First-principles data

| Compound | Space group | System | Theory | Remark | Result |
|---|---|---|---|---|---|
| Hf4WN4 | I4/m | +1.2% isotropic strain within the (100) plane | DFT-r2SCAN | doubtful | strain energy per atom 5.557 meV/atom |
| UIrGe2 | Immm | - | PBEsol+SOC | doubtful | magnetization M 0.34 μB per atom |
| strontium indium sulfide (SrIn2S4) | I422 | - | DFT-HSE06 | - | E_f -1.12 eV/atom |
| BaMg2P2O8 | P-3 | -2% isotropic strain within the (0001) plane | HSE03 | - | calculated direct band gap 6.496 eV |
| Sc2CuGa3 | P3m1 | - | DFT (LDA) | - | volume per atom 16.3 A^3/atom |
| HfTi3MoS10 | P3m1 | - | rev-vdW-DF2 | - | E_f -1.35 eV/atom |
| Ti2VS2Se4 | P3m1 | on the lattice of Nb2VS2Se4 | DFT (LDA) | - | density of states within about 0.2 eV of the Fermi energy 0.491 states/eV per atom; spin polarisation of the electronic states near the Fermi level -23.36 %; largest atomic spin magnetic moment 0.401 Bohr magnetons |
| Pb4HgS3Se2 | I4/mmm | - | DFT-HSE06 | - | calculated direct band gap 1.002 eV; median photon energy of the optical transitions 3.281 eV |